When holes in the valence band of Zn₂SiO₄ (#121) is calculated with r²SCAN+SOC, the peak relaxation-time-normalized power factor at 300 K is 11 ×10¹⁰ W/(m K² s), the peak relaxation-time-normalized power factor at 600 K is 27 ×10¹⁰ W/(m K² s) and the peak relaxation-time-normalized power factor at 900 K is 39 ×10¹⁰ W/(m K² s).
We ran HSE06 on the inner-shell 3d5/2 electrons of Ge atoms in ordered Ge₀.₅Si₀.₅O₂ (#152) and found that its BE relative to the VBM is 28.47 eV.